crystal  symmetry  case  theory  calculated widest band gap in the vicinity of the Fermi level [eV]  calculated electronic gap between occupied and empty levels [eV]  total spin magnetic moment of the cell [μB]  maximum site-projected spin moment [μB]
orthorhombic O3ScV  Pnma  neutral oxygen monovacancy (v_O) (site 2 of 2), periodic cell with 40 atoms  HSE06  1.232  1.232  16  1.626